DFT results

With DFT (PBEsol), we obtain for GaIn3P4 (space group P-43m) a mixing enthalpy with respect to F-43m GaP and F-43m InP of 16.01 meV/atom.